1. Zn3WN4 (Pmn21): HSE06 E$_{form}$ -0.29 eV atom⁻¹